{"formula": "gaseous Ir(iPr-amd)", "case": "name: (N,N'-diisopropylacetamidinato)iridium", "xc": "ωB97M-V//ωB97X-D3(BJ)", "remark": "not checked against measurements; a ground state's spin is unsure", "adiabatic electron affinity (anion optimises to a rearranged structure) [eV]": 0.76, "VDE of the anion after isomerisation [eV]": 1.33}
{"formula": "interstitial H in an Mo(110)-electroded amorphous SiO2 stack with an areal O excess of 1.8 nm⁻²", "case": "1.0 Å from the outermost electrode layer at interface 1, areal density 8.9×10¹³ cm⁻²", "xc": "r2SCAN", "remark": "one site in one model; only its sign was checked against measurements", "change in electron barrier height, ΔΦ_B,n (positive = higher EWF) [eV]": 0.02}
{"formula": "SiGe:Sb (F-43m, N_Sb = 3.7×10²⁰ cm⁻³, 1.56% of Ge sites)", "case": "neutral dopants arranged periodically in an ordered alloy, fixed undoped r2SCAN cell, without spin-orbit interaction", "xc": "r2SCAN", "remark": "the same calculation in HSE06 missed its lab check", "calculated ΔE_g (undoped host, same electron density, jellium background) [eV]": -0.004, "optical effective mass m*_opt of the dopant-free host with as many extra electrons and a uniform neutralizing background [m0]": 0.333, "unscreened plasma frequency of the undoped host with the same number of electrons in a jellium background [eV]": 1.23}
{"formula": "reaction 2 RuCp2(g) + 6 SiH3Cl(g) → Ru2Si3(s) + 3 SiCl2(g) + 10 C2H2(g) + 9 H2(g)", "xc": "ωB97M-V with measured sublimation enthalpies and rev-vdW-DF2's formation energy of the solid", "remark": "this method missed its lab check", "heat of reaction at 298 K (ΔH) [eV]": 19.95}